Compound, Space group, Functional, Result
Au2S3Sn, #36, r2SCAN+rVV10, mean Bader charge on gold atoms 0.15 e; mean Bader charge on tin atoms 1.57 e; mean Bader charge on sulfur atoms -0.62 e
AuC2InZr4, #187, r²SCAN, mean Bader charge on zirconium atoms 1.67 e; mean Bader charge on gold atoms -1.31 e; mean Bader charge on indium atoms -0.96 e; mean Bader charge on carbon atoms -2.21 e
NbMoGe, Pnma, r²SCAN, mean Bader charge on niobium atoms 0.94 e; mean Bader charge on molybdenum atoms 0.09 e; mean Bader charge on germanium atoms -1.03 e
CeS5Sr2Zn, #36, r²SCAN, mean Bader charge on strontium atoms 1.56 e; mean Bader charge on cerium atoms 1.94 e; mean Bader charge on zinc atoms 0.90 e; mean Bader charge on sulfur atoms -1.19 e
YAg6Al6, Immm, r²SCAN, mean Bader charge on yttrium atoms 1.68 e; mean Bader charge on silver atoms -0.96 e; mean Bader charge on aluminum atoms 0.68 e
Ca2Cu2GaMg3, #8, r²SCAN, mean Bader charge on calcium atoms 1.29 e; mean Bader charge on magnesium atoms 1.03 e; mean Bader charge on copper atoms -1.84 e; mean Bader charge on gallium atoms -2.00 e
Ba3Fe2O9Pd, #164, r2SCAN+U, mean Bader charge on barium atoms 1.59 e; mean Bader charge on iron atoms 1.92 e; mean Bader charge on palladium atoms 1.50 e; mean Bader charge on oxygen atoms -1.12 e
WCoNiRu, Pmmm, r²SCAN, mean Bader charge on tungsten atoms 0.79 e; mean Bader charge on cobalt atoms -0.03 e; mean Bader charge on nickel atoms -0.28 e; mean Bader charge on ruthenium atoms -0.49 e
F3OSb, #74, r2SCAN+rVV10, mean Bader charge on antimony atoms 3.21 e; mean Bader charge on oxygen atoms -1.12 e; mean Bader charge on fluorine atoms -0.69 e
Li4CuP6O18, P1, r2SCAN+U, mean Bader charge on lithium atoms 0.92 e; mean Bader charge on copper atoms 1.35 e; mean Bader charge on phosphorus atoms 3.87 e; mean Bader charge on oxygen atoms -1.57 e
Au4Ga3Sr2Y, #115, r²SCAN, mean Bader charge on strontium atoms 1.42 e; mean Bader charge on yttrium atoms 1.63 e; mean Bader charge on gold atoms -1.21 e; mean Bader charge on gallium atoms 0.12 e
Ba4RhPt, P21/c, r²SCAN, mean Bader charge on barium atoms 0.92 e; mean Bader charge on rhodium atoms -1.91 e; mean Bader charge on platinum atoms -1.79 e